DFT results

Crystal & Case & Theory & Minimum non-bonding separation of adsorbate Si from surface O [Å] & Largest change in Si–H bond distance upon adsorption [Å] \\
\hline
SiH4 adsorbed on α-quartz SiO2(10-10) with 7.6 vicinal silanols per nm² & associative (non-dissociative) adsorption at 0.76 nm⁻² & r2SCAN+rVV10 & 3.23 & 0.002 \\